| Compound | Symmetry | Method | Result |
|---|---|---|---|
| neodymium tantalate | P2₁/c | GGA-PBEsol | ΔHf -3.2 eV/atom |
| Li₂MgAl₂ | R3̄m | GGA-PBEsol | ρ 1.82 g cm⁻³; density of states at the Fermi energy 0.28 per eV per atom |
| SrHF | P42/mmc | optB86b-vdW | magnetic moment 0.0 μB per atom |
| TiAl7B4 | P-3m1 | r²SCAN | solar absorptance of a flat surface 16 %; plasmonic figure of merit −ε′/ε″ at 532 nm 1.39; R at 532 nm 82 %; daylight transmittance at a film thickness of 10 nm 13 % |